DFT results

shorted metal-ferroelectric-metal structure of Pca2_1 Hf0.5Zr0.5O2(111) with Ru(0001) as top and bottom electrodes, 6 cation planes thick, ordered alloy, hcp Ru strained to fit the film, abrupt single-domain model, polarization counted from cubic fluorite, with 1/2 O added and 1/2 H added for each outermost cation at its top interface, polarized away from the top interface, at the interface that the polarization points toward; r2SCAN+rVV10 (remark: not checked against measurements); surface density of contacts between the film's O and the electrode's Ru 6.6 per nm²; length of the shortest contact between oxygen in the film and ruthenium in the electrode 2.04 Å; average O–Ru contact length (O in the film, Ru in the electrode) 2.08 Å; surface density of contacts between the film's Zr and the electrode's Ru 17.7 per nm²; length of the shortest contact between zirconium in the film and ruthenium in the electrode 2.97 Å; average Zr–Ru contact length (Zr in the film, Ru in the electrode) 3.42 Å